DFT results

crystal  space group  case  functional  result
NiCa2O4  I4/mmm, tetragonal  spins ferromagnetic  r2SCAN  density of states within about 0.4 eV of the Fermi level 0.697 states/eV per atom; spin polarisation near the Fermi level -10.57 %; largest spin moment on one atom 0.326 μB
WFeSe4  P2/c, monoclinic  -  r2SCAN  density of states within about 0.4 eV of the Fermi level 0.505 states/eV per atom
MoTiGe  Pnma, orthorhombic  -  LAK  density of states within about 0.4 eV of the Fermi level 0.468 states/eV per atom
Zr2Si  Pnma  +2.4% biaxial strain in the (001) plane, other dimensions held  mBEEF  density of states within about 0.4 eV of the Fermi level 0.897 states/eV per atom